{"compound": "TaZn2", "space_group": "#227", "system": "uniaxial strain ε = +0.5% along [111]", "method": "PBEsol", "DOS at the Fermi level [states/eV per atom]": 0.366, "strain energy per atom [meV/atom]": 0.286, "longitudinal stress in uniaxial tension (+) or compression (−) [GPa]": 1.278}
{"compound": "SrHfBi2Sb4", "space_group": "#123", "system": "4 GPa", "method": "LDA (VWN)", "remark": "doubtful: the k-mesh, or the interpolation on it, may be too coarse", "DOS at the Fermi level [states/eV per atom]": 0.736}
{"compound": "Pt (platinum)", "method": "LDA", "DOS at the Fermi level [states/eV per atom]": 1.890, "mean Fermi speed [10⁵ m/s]": 4.378}
{"compound": "FeNbSe4", "space_group": "#8", "system": "(100) biaxial strain, ε = +0.5%", "method": "LDA", "DOS at the Fermi level [states/eV per atom]": 0.364}
{"compound": "CoSn", "space_group": "#194", "method": "WC", "DOS at the Fermi level [states/eV per atom]": 0.775, "mean Fermi speed [10⁵ m/s]": 4.434, "near-E_F spin polarization [%]": -35.33, "max. atomic spin moment m_s [μB]": 0.815}
{"compound": "Ba2CuTe3", "space_group": "#174", "method": "MS2", "DOS at the Fermi level [states/eV per atom]": 1.352}
{"compound": "Ba2TiRuO6", "space_group": "Fm-3m", "system": "started as Fm-3m", "method": "PBEsol", "DOS at the Fermi level [states/eV per atom]": 0.231, "near-E_F spin polarization [%]": -98.52, "max. atomic spin moment m_s [μB]": 1.052}
{"compound": "B3 hafnium mononitride", "method": "PBE", "DOS at the Fermi level [states/eV per atom]": 0.322, "relative energy vs. the P63/mmc polymorph [meV/atom]": 247.7}
{"compound": "TiNi (nickel titanium)", "space_group": "#129", "method": "PBEsol", "DOS at the Fermi level [states/eV per atom]": 1.148, "mean Fermi speed [10⁵ m/s]": 2.061}
{"compound": "SiGe", "space_group": "#225", "system": "lattice fixed to that of SiSn", "method": "RPBE", "DOS at the Fermi level [states/eV per atom]": 0.577}
{"compound": "InAlSn4N2", "space_group": "#187", "method": "r2SCAN", "remark": "doubtful", "DOS at the Fermi level [states/eV per atom]": 0.287}
{"compound": "Mg7La", "space_group": "#123", "system": "(001) biaxial strain, ε = -1%", "method": "LDA", "DOS at the Fermi level [states/eV per atom]": 0.538}